amorphous In-Zn oxide (In:Zn = 1:2), Zn atom (bonded to 3 O and 1 H; to 3 O without the defect; 1.70 Å from the defect) at an O vacancy holding one H (charge +1; as H on metal; the missing O was bonded to 1 In and 3 Zn; nearest metals Zn at 1.9 Å, Zn at 2.0 Å, In at 2.3 Å, Zn at 2.6 Å and Zn at 3.4 Å) by r2SCAN (remark: not checked against measurements; a learned potential made the glass; without the cell's charged background, about 0.2 eV higher per unit of positive charge; with the core hole its sign may differ) => ΔE$_B$(Zn 1s, initial state) with respect to the pristine-film Zn average 0.71 eV, initial-state chemical shift of the Zn 1s XPS binding energy from the same atom's defect-free value 0.04 eV
amorphous gallium zinc oxide with an atomic Ga:Zn ratio of 1:1, Zn atom (bonded to 4 O; 2.43 Å from the defect) at interstitial H (charge -1; as a hydroxyl; nearest metals Zn at 2.4 Å, Zn at 2.4 Å, Zn at 2.6 Å, Zn at 2.7 Å and Zn at 3.2 Å) by r2SCAN (remark: not checked against measurements; a learned potential made the glass; metals trap two of the electrons; includes a lasting rearrangement of the glass; without the cell's charged background, about 0.2 eV higher per unit of positive charge; with the core hole its sign may differ) => ΔE$_B$(Zn 1s, initial state) with respect to the pristine-film Zn average 0.19 eV, initial-state chemical shift of the Zn 1s XPS binding energy from the same atom's defect-free value 0.09 eV
amorphous In-Ga-Zn oxide (In:Ga:Zn = 1:2:1), Zn atom (bonded to 4 O; to 5 O without the defect; 3.49 Å from the defect) at an O vacancy (charge 0; the missing O was bonded to 1 In, 1 Ga and 1 Zn; nearest metals In at 1.3 Å, Ga at 1.7 Å, Zn at 3.2 Å, In at 3.4 Å and Zn at 3.5 Å) by r2SCAN (remark: not checked against measurements; a learned potential made the glass; includes a lasting rearrangement of the glass; with the core hole its sign may differ) => ΔE$_B$(Zn 1s, initial state) with respect to the pristine-film Zn average 0.17 eV, initial-state chemical shift of the Zn 1s XPS binding energy from the same atom's defect-free value 0.21 eV
amorphous In-Ga-Zn oxide (In:Ga:Zn = 1:1:2), Zn atom (bonded to 4 O; 3.58 Å from the defect) at interstitial H (charge +1; as a hydroxyl; nearest metals Zn at 2.4 Å, Zn at 2.6 Å, Zn at 2.8 Å, Ga at 2.9 Å and In at 3.0 Å) by r2SCAN (remark: not checked against measurements; a learned potential made the glass; includes a lasting rearrangement of the glass; without the cell's charged background, about 0.2 eV higher per unit of positive charge; with the core hole its sign may differ) => ΔE$_B$(Zn 1s, initial state) with respect to the pristine-film Zn average 0.08 eV, initial-state chemical shift of the Zn 1s XPS binding energy from the same atom's defect-free value -0.43 eV
amorphous gallium zinc oxide with an atomic Ga:Zn ratio of 1:5, Zn atom (neighbours O at 1.91, 1.93, 2.00 and 2.02 Å; nearest metal Zn at 2.78 Å), defect-free, quenched sample 5 by r2SCAN (remark: not checked against measurements; a learned potential made the glass) => ΔE$_B$(Zn 1s, initial state) with respect to the pristine-film Zn average -0.23 eV
amorphous In-Ga-Zn oxide (In:Ga:Zn = 1:3:6), Zn atom (with a share of the trapped electrons; neighbours O at 1.96, 2.02 and 2.03 Å; nearest metal Zn at 2.40 Å; 1.83 Å from the defect) at an O vacancy holding one H (charge -1; as H on metal; the missing O was bonded to 4 Zn; nearest metals Zn at 1.6 Å, Zn at 1.8 Å, Zn at 1.8 Å, Zn at 2.3 Å and Zn at 3.1 Å) by r2SCAN (remark: not checked against measurements; a learned potential made the glass; metals trap two of the electrons, and in HSE06 such forms are almost never as stable as charge +1; without the cell's charged background, about 0.2 eV higher per unit of positive charge; with the core hole its sign may differ) => ΔE$_B$(Zn 1s, initial state) with respect to the pristine-film Zn average 0.39 eV, initial-state chemical shift of the Zn 1s XPS binding energy from the same atom's defect-free value 0.63 eV
a-In–Ga–Zn–O with cation ratio In:Ga:Zn = 2:1:2, Zn atom (bonded to 3 O and 1 H; to 4 O without the defect; 1.69 Å from the defect) at an O vacancy holding one H (charge -1; as H on metal; the missing O was bonded to 2 In and 2 Zn; nearest metals In at 2.0 Å, Zn at 2.0 Å, In at 2.1 Å, Zn at 2.3 Å and Ga at 3.4 Å) by r2SCAN (remark: not checked against measurements; a learned potential made the glass; it may ionize in a larger cell; metals trap two of the electrons, and in HSE06 such forms are almost never as stable as charge +1; without the cell's charged background, about 0.2 eV higher per unit of positive charge; with the core hole its sign may differ) => ΔE$_B$(Zn 1s, initial state) with respect to the pristine-film Zn average 0.66 eV, initial-state chemical shift of the Zn 1s XPS binding energy from the same atom's defect-free value 0.79 eV
a-In–Ga–Zn–O with cation ratio In:Ga:Zn = 2:1:3, Zn atom (bonded to 4 O; 2.10 Å from the defect) at an O vacancy (charge +2; the missing O was bonded to 2 In and 2 Zn; nearest metals Zn at 2.1 Å, In at 2.3 Å, In at 2.3 Å, Zn at 2.4 Å and Zn at 3.5 Å) by r2SCAN (remark: not checked against measurements; a learned potential made the glass; without the cell's charged background, about 0.2 eV higher per unit of positive charge; with the core hole its sign may differ) => ΔE$_B$(Zn 1s, initial state) with respect to the pristine-film Zn average 0.15 eV, initial-state chemical shift of the Zn 1s XPS binding energy from the same atom's defect-free value 0.35 eV
a-In–Ga–Zn–O with cation ratio In:Ga:Zn = 2:3:1, Zn atom (bonded to 5 O; 2.63 Å from the defect) at interstitial H (charge -1; as H on metal; nearest metals In at 1.8 Å, Ga at 1.9 Å, In at 2.5 Å, Zn at 2.6 Å and In at 3.2 Å) by r2SCAN (remark: not checked against measurements; a learned potential made the glass; usually not the lowest form at this charge; without the cell's charged background, about 0.2 eV higher per unit of positive charge; with the core hole its sign may differ) => ΔE$_B$(Zn 1s, initial state) with respect to the pristine-film Zn average 0.01 eV, initial-state chemical shift of the Zn 1s XPS binding energy from the same atom's defect-free value -0.14 eV
amorphous indium zinc oxide with an atomic In:Zn ratio of 5:1, Zn atom (bonded to 4 O; 3.39 Å from the defect) at an O vacancy holding one H (charge +1; as H on metal; the missing O was bonded to 3 In; nearest metals In at 1.9 Å, In at 2.0 Å, In at 2.1 Å, Zn at 3.5 Å and In at 3.5 Å) by r2SCAN (remark: not checked against measurements; a learned potential made the glass; without the cell's charged background, about 0.2 eV higher per unit of positive charge; with the core hole its sign may differ) => ΔE$_B$(Zn 1s, initial state) with respect to the pristine-film Zn average -0.08 eV, initial-state chemical shift of the Zn 1s XPS binding energy from the same atom's defect-free value -0.17 eV
amorphous indium zinc oxide with an atomic In:Zn ratio of 1:1, Zn atom (bonded to 4 O; 3.94 Å from the defect) at interstitial H (charge +1; as a hydroxyl; nearest metals In at 2.6 Å, In at 2.6 Å, In at 2.8 Å, Zn at 2.9 Å and Zn at 3.1 Å) by r2SCAN (remark: not checked against measurements; a learned potential made the glass; without the cell's charged background, about 0.2 eV higher per unit of positive charge; with the core hole its sign may differ) => ΔE$_B$(Zn 1s, initial state) with respect to the pristine-film Zn average -0.34 eV, initial-state chemical shift of the Zn 1s XPS binding energy from the same atom's defect-free value -0.03 eV
a-In–Ga–Zn–O with cation ratio In:Ga:Zn = 4:2:3, Zn atom (neighbours O at 1.92, 2.00 and 2.06 Å; H at 1.64 Å; nearest metal Zn at 2.98 Å; 1.64 Å from the defect) at an O vacancy holding one H (charge -1; as H on metal; the missing O was bonded to 2 In and 2 Zn; nearest metals In at 1.7 Å, In at 2.1 Å, Zn at 2.3 Å, Zn at 2.3 Å and In at 3.2 Å) by r2SCAN (remark: not checked against measurements; a learned potential made the glass; metals trap two of the electrons, and in HSE06 such forms are almost never as stable as charge +1; without the cell's charged background, about 0.2 eV higher per unit of positive charge; with the core hole its sign may differ) => ΔE$_B$(Zn 1s, initial state) with respect to the pristine-film Zn average 0.36 eV, initial-state chemical shift of the Zn 1s XPS binding energy from the same atom's defect-free value 0.05 eV
a-In–Ga–Zn–O with cation ratio In:Ga:Zn = 2:1:1, Zn atom (bonded to 4 O; 3.37 Å from the defect) at an O vacancy with one H 2.2 Å away (charge -1; as H on metal; the missing O was bonded to 1 In and 2 Ga; the metals nearest to the vacant site are Ga at 1.0 Å, Ga at 1.8 Å, In at 2.7 Å, In at 3.0 Å and Zn at 3.4 Å) by r2SCAN (remark: not checked against measurements; a learned potential made the glass; metals trap two of the electrons, and in HSE06 such forms are almost never as stable as charge +1; without the cell's charged background, about 0.2 eV higher per unit of positive charge; with the core hole its sign may differ) => ΔE$_B$(Zn 1s, initial state) with respect to the pristine-film Zn average -0.14 eV, initial-state chemical shift of the Zn 1s XPS binding energy from the same atom's defect-free value -0.44 eV
amorphous In-Ga-Zn oxide (In:Ga:Zn = 1:1:4), Zn atom (bonded to 4 O; 3.16 Å from the defect) at an O vacancy (charge +2; the missing O was bonded to 1 Ga and 2 Zn; nearest metals Zn at 2.1 Å, Zn at 2.3 Å, Ga at 2.9 Å, Zn at 3.1 Å and Zn at 3.2 Å) by r2SCAN (remark: not checked against measurements; a learned potential made the glass; without the cell's charged background, about 0.2 eV higher per unit of positive charge; with the core hole its sign may differ) => ΔE$_B$(Zn 1s, initial state) with respect to the pristine-film Zn average 0.23 eV, initial-state chemical shift of the Zn 1s XPS binding energy from the same atom's defect-free value 0.02 eV
amorphous Ga-Zn oxide (Ga:Zn = 5:1), Zn atom (bonded to 5 O; to 6 O without the defect; 2.71 Å from the defect) at interstitial H (charge -1; as a hydroxyl; nearest metals Ga at 2.3 Å, Ga at 2.4 Å, Ga at 2.4 Å, Zn at 2.7 Å and Ga at 3.1 Å) by r2SCAN (remark: not checked against measurements; a learned potential made the glass; metals trap two of the electrons; includes a lasting rearrangement of the glass; without the cell's charged background, about 0.2 eV higher per unit of positive charge; with the core hole its sign may differ) => ΔE$_B$(Zn 1s, initial state) with respect to the pristine-film Zn average -0.12 eV, initial-state chemical shift of the Zn 1s XPS binding energy from the same atom's defect-free value 0.34 eV
amorphous In-Zn oxide (In:Zn = 1:5), Zn atom (bonded to 4 O; 3.45 Å from the defect) at an O vacancy (charge +2; the missing O was bonded to 4 Zn; nearest metals Zn at 1.9 Å, Zn at 1.9 Å, Zn at 2.1 Å, Zn at 2.3 Å and Zn at 3.4 Å) by r2SCAN (remark: not checked against measurements; a learned potential made the glass; includes a lasting rearrangement of the glass; without the cell's charged background, about 0.2 eV higher per unit of positive charge; with the core hole its sign may differ) => ΔE$_B$(Zn 1s, initial state) with respect to the pristine-film Zn average -0.04 eV, initial-state chemical shift of the Zn 1s XPS binding energy from the same atom's defect-free value -0.09 eV
a-In–Ga–Zn–O with cation ratio In:Ga:Zn = 1:4:1, Zn atom (bonded to 4 O; to 5 O without the defect; 2.26 Å from the defect) at an O vacancy holding one H (charge +1; as H on metal; the missing O was bonded to 2 Ga and 1 Zn; nearest metals Ga at 1.9 Å, Ga at 1.9 Å, Zn at 2.3 Å, Zn at 3.6 Å and Zn at 3.7 Å) by r2SCAN (remark: not checked against measurements; a learned potential made the glass; without the cell's charged background, about 0.2 eV higher per unit of positive charge; with the core hole its sign may differ) => ΔE$_B$(Zn 1s, initial state) with respect to the pristine-film Zn average 0.13 eV, initial-state chemical shift of the Zn 1s XPS binding energy from the same atom's defect-free value 0.67 eV
a-In–Ga–Zn–O with cation ratio In:Ga:Zn = 4:1:1, Zn atom (bonded to 4 O and 1 H; to 4 O without the defect; 1.84 Å from the defect) at interstitial H (charge -1; as H on metal; nearest metals Ga at 1.6 Å, Zn at 1.8 Å, In at 2.5 Å, Zn at 2.7 Å and Ga at 3.1 Å) by r2SCAN (remark: not checked against measurements; a learned potential made the glass; usually not the lowest form at this charge; includes a lasting rearrangement of the glass; without the cell's charged background, about 0.2 eV higher per unit of positive charge; with the core hole its sign may differ) => ΔE$_B$(Zn 1s, initial state) with respect to the pristine-film Zn average -0.07 eV, initial-state chemical shift of the Zn 1s XPS binding energy from the same atom's defect-free value 0.13 eV
amorphous indium zinc oxide with an atomic In:Zn ratio of 2:1, Zn atom (bonded to 4 O; 3.83 Å from the defect) at interstitial H (charge -1; as a hydroxyl; nearest metals Zn at 2.5 Å, Zn at 2.6 Å, Zn at 2.6 Å, In at 2.7 Å and In at 2.8 Å) by r2SCAN (remark: not checked against measurements; a learned potential made the glass; it may ionize in a larger cell; metals trap two of the electrons, and in HSE06 such forms are almost never as stable as charge +1; without the cell's charged background, about 0.2 eV higher per unit of positive charge; with the core hole its sign may differ) => ΔE$_B$(Zn 1s, initial state) with respect to the pristine-film Zn average 0.34 eV, initial-state chemical shift of the Zn 1s XPS binding energy from the same atom's defect-free value -0.19 eV